When methoxo(methyl)bis(methylcyclopentadienyl)hafnium adsorbed on surface-chlorinated (-111)-oriented monoclinic HfO2 carrying 2.3 terminally bound and 6.9 bridge-bonded Cl per nm² (supercell area of 1.31 nm²) is calculated with r2SCAN+rVV10 (remark: includes the strain of a crowded layer), the change in the cell's dipole moment on adsorption (positive if its positive end points outward) is 0.27 e Å, the zero-point correction to the adsorption energy is 0.03 eV and the harmonic entropy of adsorption (250 °C, 1 bar) is -208 J/(mol K).